DFT results

HSE06 run on 3R-molybdenum disulfide, fluorine interstitial (F(i)) finished: dNN(F–S) at q = +1 = 1.55 Å